Y₆AsN₂S₂ [C2/m, #12], (110) facet, 10.6 Å thick
functional: HSE06 hybrid DFT
work function: 2.8 eV